Simulation summary

At the HSE06 on r²SCAN+rVV10 geometries level, oxygen-deficient Hf0.5Zr0.5O2 in the antipolar Pbca phase, with 1.56% of oxygen sites empty and no charge compensation (stress-free, one quasi-random Hf16Zr16O63 cell) (remark: not checked against measurements) shows a computed E_gap (counting any defect levels) of 2.43 eV. At the r²SCAN on r²SCAN+rVV10 geometries level, the reaction Si-O + HCl → Si-Cl + H-O of one molecule with one Si-O bond in amorphous silicon oxyfluoride (SiOF) whose F atomic fraction is 7% (represented by Si36F8O68) (at one 1.62 Å bond picked for a low transition state, with the attacked Si bonded to 4 O, and the leaving O to 2 Si at an angle of 131° to the bond) (remark: not checked against measurements; the glass is a bond-switching model) shows a relative energy ΔE of the reactant complex (free gas + empty glass = 0) of -0.10 eV. At the DFT (r2SCAN) level, Hf0.5Zr0.5O2 in the tetragonal P42/nmc structure with Ba replacing 3.12% of the cations, charge-balanced by vacancies on 1.56% of the O sites (stress-free, one quasi-random Zr16Hf15BaO63 cell) (remark: not checked against measurements; the tetragonal cell is distorted, and is tetragonal only on average) shows a mean high-frequency relative permittivity of 4.88. At the scalar-relativistic r²SCAN level, a single gas-phase pair of neutral Si and Lu atoms (lowest electronic state found, spin-unrestricted) shows a ⟨S²⟩(R = 2 Å) of 0.78 and a ⟨S²⟩(R = 2.2 Å) of 0.96.